| Compound | Method | Remark | Result |
|---|---|---|---|
| GaN–a-Al0.7Zr0.3ON0.43 interface | r2SCAN with hybrid band edges | a learned potential made the glass | valence band offset ΔEv (positive if lower in the insulator) 0.349 eV |
| Zr3Fe on amorphous HfO2 | r2SCAN with HSE06 band edges | a learned potential made the glass; doubtful | Schottky barrier Φp 4.368 eV |
| 4H-SiC–a-Hf2Lu2O7 interface | r2SCAN with hybrid band edges | a learned potential made the glass | valence band offset ΔEv (positive if lower in the insulator) 2.245 eV |
| 4H-SiC–a-Al0.9P0.1O1.6 interface | r2SCAN with hybrid band edges | a learned potential made the glass | valence band offset ΔEv (positive if lower in the insulator) 3.089 eV |